wurtzite ZnO (P63mc), N on O's site next to interstitial H, charge +1, spin 1/2, about Cs symmetry, nucleus: Zn with 3 O at 1.96 to 1.98 Å and 1 N at 1.98 Å, 1.98 Å from the atom with the most spin, mean of 2 alike | PBEsol on HSE06 geometries | quadrupole coupling eQVzz/h of ⁶⁷Zn: 7.01 MHz | net spin on the atom (in its Voronoi cell): 0.020 electrons